DFT results

| compound | case | theory | remark | result |
|---|---|---|---|---|
| bare Cu(111) surface | reaction Ru(tmm)(CO)3 → Ru(tmm)(CO)2* + CO* (Ru(tmm)(CO)3 = tricarbonyl(trimethylenemethane)ruthenium) at a full inhibitor layer of 1-hexene (bound by BuCHCH2 → C6H11* + ½ H2; 2.7 per nm²), less one molecule per cell,, surface cell area 1.48 nm², p = 10 Pa | transition-state theory on rev-vdW-DF2//r2SCAN+rVV10 | not checked against measurements; an unconfirmed saddle; the inhibitors move aside, over an unknown barrier; the product can fall back, so it assumes a further step that takes 1 s; with estimated vibrations | log10 of the net rate per site in s⁻¹ at 150 °C, ignoring competing reactions -1.3; log10 of the net rate per site in s⁻¹ at 250 °C, ignoring competing reactions -3.0; log10 of the net rate per site in s⁻¹ at 350 °C, ignoring competing reactions -4.6 |
| methyl-functionalized amorphous SiO$_2$ (model of SiOCH) with 2.8 Si-CH$_3$/nm² and 1.4 OH/nm² | reaction Ru(acac)2(CO)2 → Ru(acac)2(CO)* + CO (Ru(acac)2(CO)2 = bis(acetylacetonato)dicarbonylruthenium) at a full inhibitor layer of acetic acid (bound by AcOH + OH* → C2H3O2* + H2O; 0.7 per nm²), surface cell area 1.45 nm², p = 10 Pa | transition-state theory on HSE06-D3(BJ)//r2SCAN+rVV10 | not checked against measurements; crowded by its periodic images; one patch of a glass that a learned potential made; the slab may have a lower form; with estimated vibrations | log10 of the net rate per site in s⁻¹ at 150 °C, ignoring competing reactions -14.8; log10 of the net rate per site in s⁻¹ at 250 °C, ignoring competing reactions -12.6; log10 of the net rate per site in s⁻¹ at 350 °C, ignoring competing reactions -11.1 |
| bare Ru(0001) surface | reaction CoCp2 → C10H9Co* + H* (by C-H scission; CoCp2 = bis(cyclopentadienyl)cobalt) at a full inhibitor layer of acetic acid (bound by AcOH → C2H3O2* + ½ H2; 7.6 per nm²), surface cell area 1.57 nm², p = 10 Pa | transition-state theory on r2SCAN+rVV10 | not checked against measurements; from a constrained structure, not a true saddle; the final products' energy is unknown; the inhibitors move aside, over an unknown barrier; with estimated vibrations | log10 of the net rate per site in s⁻¹ at 150 °C, ignoring competing reactions -60.2; log10 of the net rate per site in s⁻¹ at 250 °C, ignoring competing reactions -48.8; log10 of the net rate per site in s⁻¹ at 350 °C, ignoring competing reactions -41.1 |
| surface-hydroxylated ($\bar{1}$11)-oriented monoclinic HfO$_2$ carrying 2.3 terminally bound and 2.3 bridged OH per nm² | reaction Ru(tmm)(CO)3 → Ru(tmm)(CO)2* + CO (Ru(tmm)(CO)3 = tricarbonyl(trimethylenemethane)ruthenium) at a full inhibitor layer of (dimethylamino)trimethylsilane (bound by SiMe3(NMe2) + H* → SiC3H9* + C2H7N; 3.1 per nm²), surface cell area 1.31 nm², p = 10 Pa | transition-state theory on rev-vdW-DF2//r2SCAN+rVV10 | not checked against measurements; from a constrained structure, not a true saddle; the final products' energy is unknown; with estimated vibrations | log10 of the net rate per site in s⁻¹ at 150 °C, ignoring competing reactions -56.6; log10 of the net rate per site in s⁻¹ at 250 °C, ignoring competing reactions -45.9; log10 of the net rate per site in s⁻¹ at 350 °C, ignoring competing reactions -38.7 |
| clean TiN(100) surface | reaction Mo(CO)6 → Mo(CO)5* + CO* at a full inhibitor layer of butylamine (bound by BuNH2 → C4H10N* + ½ H2; 5.6 per nm²), surface cell area 1.78 nm², p = 10 Pa | transition-state theory on r2SCAN+rVV10 | not checked against measurements; from a constrained structure, not a true saddle; its electronic state is in doubt; the final products' energy is unknown; with estimated vibrations | log10 of the net rate per site in s⁻¹ at 150 °C, ignoring competing reactions -44.4; log10 of the net rate per site in s⁻¹ at 250 °C, ignoring competing reactions -36.3; log10 of the net rate per site in s⁻¹ at 350 °C, ignoring competing reactions -30.8 |
| bare W(110) surface | reaction MoCl5 → MoCl4* + Cl* at a full inhibitor layer of (3-aminopropyl)triethoxysilane (bound by APTES → SiC7H18NO2* + C2H5O*; 1.3 per nm²), less one molecule per cell,, surface cell area 1.48 nm², p = 10 Pa | transition-state theory on optB88-vdW//r2SCAN+rVV10 | not checked against measurements; its electronic state is in doubt; other bonds change too; the product can fall back, so it assumes a further step that takes 1 s; with estimated vibrations | log10 of the net rate per site in s⁻¹ at 250 °C, ignoring competing reactions 3.3; log10 of the net rate per site in s⁻¹ at 400 °C, ignoring competing reactions 2.8; log10 of the net rate per site in s⁻¹ at 550 °C, ignoring competing reactions 2.5 |